DFT results

## ordered Cd1.5Zn0.5SnO4 (Pm), neutral vacancy on the Sn sublattice (VSn) (site 1 of 2), supercell size: 28 atoms
HISS results
calculated energy separation between the highest filled and lowest empty states: 1.180 eV
net spin magnetization integrated over the cell: 4 μB
maximum site-projected spin moment: 0.894 μB

## Ag8In3(100) surface (C2/m), 13.5 Å thick film
r²SCAN+D3(BJ)-ATM+SOC results
N(E) within ~0.2 eV of E_F: 0.322 states/eV per atom

## HfSbTe (C2/m), neutral vacancy on the Te sublattice (VTe), supercell size: 30 atoms
DFT (r2SCAN) results
N(E) within ~0.4 eV of E_F: 0.238 states/eV per atom

## NaNiSO4F (C2/c), Ca substituting for Na, 1 in 4
DFT (r2SCAN) results
remark: not the ground state
cell parameter a: 6.607 Å
lattice constant b: 8.685 Å
c: 7.008 Å
mean dopant–neighbour distance over the 5 closest atoms: 2.369 Å
relative change in volume per atom: 2.259 %